Calculated properties

- Au2CuIn (space group #225): r2SCAN meta-GGA ΔEf -0.10 eV atom⁻¹
- CsCl-type VRu, -1.2% axial strain in the [111] direction: mBEEF density of states within about 0.2 eV of the Fermi energy 1.550 states/eV per atom, average band velocity magnitude at EF 3.286 10⁵ m/s, strain energy per atom 1.254 meV atom⁻¹, uniaxial stress (tension positive) -2.973 GPa
- SrPdBi2O6 (space group R3): r2SCAN meta-GGA ΔEf -1.40 eV atom⁻¹
- Mg2Ta2O7 (space group #12): MACE-MPA-0 (machine-learned potential) lowest optical phonon frequency at Γ (imaginary shown as negative) 51.30 1/cm